{"compound": "aqueous [TiF3(OH)(H2O)2] complex", "system": "six-coordinate octahedral, total spin 0", "method": "ωB97M-V/SMD//B3LYP-D4 with 12 explicit outer waters", "Σq_IAO(outer H2O) [e]": 0.19}
{"compound": "cubic Al3Sc", "space_group": "Pm-3m, cubic", "system": "freestanding (111) thin film (t = 1.89 nm), 8 atomic planes, ordered array of 3.5 H adatoms per nm² on the upper surface", "method": "DFT (r2SCAN)", "z(H) − z(highest film atom) [Å]": 0.85, "shortest H–Al adsorbate–substrate distance [Å]": 1.87, "shortest H–Sc adsorbate–substrate distance [Å]": 2.04}
{"compound": "wurtzite GaN (11-20) slab model (space group P63mc, 3 cation layers, no substrate)", "system": "before adsorption", "method": "HSE06 on r2SCAN+rVV10 geometries", "remark": "not checked against measurements; the k-mesh can miss a band edge", "ionisation energy (mean of both faces) [eV]": 6.24, "mean electron affinity of the two faces [eV]": 3.80, "theoretical band gap (counting any surface states) [eV]": 2.44}
{"compound": "Si36O75H6 model of amorphous SiO2 with a 1:6 OH-to-Si ratio", "system": "one Xe atom, at the bottleneck of one cell, in a ring of 9 Si and 9 O atoms, centered 0.57 Å from the nearest atom of the unperturbed glass, shortest contact Xe–H 2.67 Å", "method": "r2SCAN on r2SCAN+rVV10 geometries", "remark": "not checked against measurements; the glass is a bond-switching model", "overall permeation barrier along the optimal minimum-energy path (MEP) through the glass, referenced to the isolated gas species [eV]": 3.39, "diffusion energy barrier ΔE_diff (top of the easiest pathway through the glass, with the lowest-energy site as zero) [eV]": 3.33}
{"compound": "gas-phase reaction Hf(CH3O)(MeCp)2(CH3) + B(OH)(OSiH3)2 → Hf(OB(OSiH3)2)(CH3O)(MeCp)(CH3) + MeCpH", "system": "second reactant: a molecular model of boron's hydroxyl; surface modeled: silica; MeCpH: 1-methylcyclopentadiene", "method": "transition-state theory with Eckart tunneling on PW6B95-D3(BJ)//ωB97X-D3(BJ)", "remark": "not checked against measurements; part of the path wasn't followed, so the barrier may be higher", "common logarithm of the high-pressure limiting rate coefficient in cm³ molecule⁻¹ s⁻¹ at 100 °C": -26.4, "common logarithm of the high-pressure limiting rate coefficient in cm³ molecule⁻¹ s⁻¹ at 200 °C": -24.5, "common logarithm of the high-pressure limiting rate coefficient in cm³ molecule⁻¹ s⁻¹ at 300 °C": -23.2, "common logarithm of the high-pressure limiting rate coefficient in cm³ molecule⁻¹ s⁻¹ at 400 °C": -22.2}
{"compound": "AlHI2_ads on molybdenum (110)", "method": "rev-vdW-DF2", "remark": "this method missed its lab check on binding energies; a bond is so stretched that an adsorbate may be little more than its pieces; some starts fell apart, so it may be short-lived", "Gibbs free energy change on adsorption (harmonic) at 200 °C and 10 Pa [eV]": -2.86, "Gibbs free energy change on adsorption (harmonic) at 300 °C and 10 Pa [eV]": -2.59, "Gibbs free energy change on adsorption (harmonic) at 400 °C and 10 Pa [eV]": -2.33}
{"compound": "amorphous indium gallium oxide with an atomic In:Ga ratio of 1:2", "system": "In atom (neighbours O at 2.06, 2.11, 2.14, 2.16 and 2.22 Å; nearest metal In at 2.95 Å; 2.22 Å from the defect) at an O vacancy (charge +1; the missing O was bonded to 2 In and 2 Ga; nearest metals Ga at 1.8 Å, In at 2.1 Å, In at 2.2 Å, Ga at 2.5 Å and Ga at 3.8 Å)", "method": "DFT (r2SCAN)", "remark": "a learned potential made the glass; this form is never the stable one in HSE06", "l = 0 component of the spin population in the atom's PAW augmentation sphere [electrons]": 0.003, "p-electron spin moment of the atom within its PAW sphere [electrons]": 0.004, "d-orbital spin population in the atom's PAW sphere [electrons]": 0.006}
{"compound": "CCHCHCHCHC adsorbed on Si-terminated TiSi(210) (axes b < c < a)", "method": "r2SCAN+rVV10//rev-vdW-DF2", "remark": "the same calculation in rev-vdW-DF2 missed its lab check", "formation energy ΔEf with respect to gaseous CH4 and H2 [eV]": 7.58}